Calculated properties

Calculations on a (1 0 0) slab of Na2LiPSe4 [#82] (t_film = 3.6 Å) with r2SCAN+D3(BJ) yield an IP of 5.71 eV.
With DFT-HSE06, we obtain for a (110)-oriented slab of ordered AlP0.5As0.5 (thickness ≈ 8 Å, N substituted for the outermost As) an IP of 5.53 eV.
Calculations on the (010) surface of KNa2P [Pmmn] (16.0 Å film) with vdW-DF3-opt2 yield an IP of 2.88 eV.
With r2SCAN+D4, we obtain for the (100) surface of BaMgO2 [P4/nmm] (5.9 Å film) an IP of 4.07 eV.
Calculations on a (1 1 0) slab of LiAlSe2 [#122] (t_film = 8.3 Å) with LAK yield an IP of 6.42 eV.
With DFT-PBEsol, we obtain for a (1 1 0) slab of Cs2ZrCl4Br2 [#12] (t_film = 12.7 Å) an IP of 6.02 eV.
With DFT-HSE06, we obtain for a (100) film of Cd2HgTe3 (about 14 Å thick ({11-20} on the underlying hexagonal axes), with Se for the outermost Te) an IP of 5.81 eV.
With r2SCAN+SOC, we obtain for a (0 0 1) slab of scheelite-type NdAsO4 (t_film = 5.7 Å) an IP of 6.72 eV.
Calculations on a neutral carbon-on-nitrogen antisite defect in a sheet of NiCuC4N4 (supercell of 20 atoms) with DFT-HSE06 yield an IP of 6.83 eV.
With vdW-DF3-opt2, we obtain for a nanosheet of HfSSe [#8] (2 monolayers) an IP of 5.97 eV.
Calculations on the (010) surface of In2Al3P3As2 [Imm2] (8.1 Å film) with DFT-PBEsol yield an IP of 5.18 eV.
With SOGGA, we obtain for a (1 1 0) slab of Cu2HfS3 [#12] (t_film = 10.8 Å) an IP of 5.37 eV.
With DFT-PBEsol, we obtain for a (0 0 1) slab of AgSbS2 [#13] (t_film = 16.2 Å) an IP of 4.79 eV.
With DFT-PBEsol, we obtain for a (0 1 0) slab of NbVO5 [#11] (t_film = 5.5 Å) an IP of 7.13 eV.
Calculations on a nanosheet of BiSBr [#11] (1L) with HISS yield an IP of 7.39 eV.
Calculations on a (0 1 0) slab of ordered PbS0.2Se0.6Te0.2 [#8] (t_film = 8.7 Å) with DFT-HSE06 yield an IP of 5.04 eV.
With DFT-HSE06, we obtain for a (110)-oriented slab of Au4Si (thickness ≈ 8 Å, Cu substituted for the outermost Au) an IP of 4.83 eV.
Calculations on a (1 0 0) slab of RbK2OsO4 [#119] (t_film = 6.3 Å) with DFT-r2SCAN yield an IP of 3.20 eV.
Calculations on a (11-20)-oriented slab of Cs2KI3 (thickness ≈ 10 Å, indexed as {110} in the underlying cubic cell) with SG4 yield an IP of 5.13 eV.
With HISS+SOC, we obtain for a (100)-oriented slab of Pb2SnS3 (~8 Å thick ({110} of the parent cubic lattice), outermost Pb replaced by Zn) an IP of 5.48 eV.
Calculations on a (1 1 0) slab of Sr2MgSb2 [#36] (t_film = 9.2 Å) with DFT (LDA) yield an IP of 3.35 eV.
Calculations on the (10-10) surface of Rb2NaIrBr6 [P-3m1] (19.1 Å film) with DFT-r2SCAN yield an IP of 5.15 eV.
With DFT-r2SCAN, we obtain for the (110) surface of zinc-blende InP [F-43m] (14.5 Å film) an IP of 5.40 eV. Measurements on it find an ionisation energy of 5.69 eV ((110) face, photothreshold).
With DFT-HSE06, we obtain for a (11-20) slab of MgPb2S2Se [#156] (t_film = 8.1 Å) an IP of 5.39 eV.
With BLYP, we obtain for a (0 1 0) slab of LaO2 [#71] (t_film = 13.2 Å) an IP of 4.39 eV.
Calculations on the (010) surface of InGa4Sb5 [Imm2] (10.9 Å film) with DFT-HSE06 yield an IP of 4.77 eV.
Calculations on a (0 0 1) slab of scheelite-type CaMoO4 (t_film = 11.3 Å) with HSE06@PBE yield an IP of 8.56 eV.
Calculations on the (110) surface of GeSiC [I41md] (7.1 Å film) with DFT-r2SCAN yield an IP of 5.33 eV.
With MS1, we obtain for a (1 0 0) slab of BiSb3Se6 [#11] (t_film = 11.4 Å) an IP of 5.20 eV.
With rVV10, we obtain for a nanosheet of PdGeSe4 [#10] (1L) an IP of 5.65 eV.
Calculations on a (1 0 0) slab of ordered Ga0.5Al0.5As0.5Sb0.5 [#25] (t_film = 14.6 Å) with HISS yield an IP of 5.31 eV.
Calculations on a (1 0 0) slab of CaAg2SiSe4 [#23] (t_film = 7.0 Å) with MS-PBEl yield an IP of 5.45 eV.